compound, space group, theory, result
TaNb14Ga, P4/mmm, r2SCAN, Re εr at 633 nm wavelength -12; imaginary part of the dielectric function at 633 nm 22
TbAuIn, P-62m, r2SCAN, per-atom electron population of the occupied Tb(5d) states 2.2; occupied Tb 5d band center relative to the Fermi level -2.58 eV; per-atom electron population of the occupied Au(5d) states 9.5; occupied Au 5d band center relative to the Fermi level -5.28 eV; per-atom electron population of the occupied In(5s) states 1.2; occupied In 5s band center relative to the Fermi level -6.03 eV
Ba2Ir3As4, Fmmm, r2SCAN, barium 5d density of states at the Fermi energy per eV per barium atom 0.47; iridium 5d density of states at the Fermi energy per eV per iridium atom 0.93; arsenic 4s density of states at the Fermi energy per eV per arsenic atom 0.018; arsenic 4p density of states at the Fermi energy per eV per arsenic atom 0.61
Li₂CuIBr₂, "Cmc2₁, No. 36", r2SCAN + spin-orbit coupling, r2SCAN gap with SOC 2.95 eV
AgTi₂S₄, "C2/m, No. 12", r2SCAN, bulk modulus of elasticity 56.3 GPa
SnGeSe₂, "Pmn2₁, No. 31", r2SCAN+rVV10, per-atom electron population of the occupied Se(4p) states 4.4; VBM-referenced center of mass of the occupied Se 4p partial DOS -3.17 eV
Sc₃ZrNi₄, "R3̄m, No. 166", r2SCAN, worst-axis ρ0λ 10.7 ×10⁻¹⁶ Ω m²
Na₄SnTe₄, "P2₁2₁2₁, No. 19", r2SCAN+rVV10, heat of formation -0.84 eV atom⁻¹
MnNi2InN, P4/mmm, r2SCAN, EFG tensor eigenvalue Vzz for Mn -11.1 ×10²¹ V/m²; ηQ(Mn) 0.00; abs(CQ) for Mn 88.2 MHz; highest NQR transition frequency for Mn 26.5 MHz; EFG tensor eigenvalue Vzz for Ni 1.35 ×10²¹ V/m²; ηQ(Ni) 0.14
Ga2ZrBr4Cl2, C2/m, r2SCAN+rVV10, heat of formation -1.25 eV atom⁻¹
Mg₂FePtO₆, "R3, No. 146", r2SCAN+U, elastic stiffness constant C11 292 GPa; elastic stiffness constant C12 131 GPa; elastic stiffness constant C13 109 GPa; elastic stiffness constant C33 240 GPa; elastic stiffness constant C44 76.6 GPa; elastic stiffness constant C14 5.1 GPa
CsZnPuCl₆, "P312, No. 149", r2SCAN+U, heat of formation -2.04 eV atom⁻¹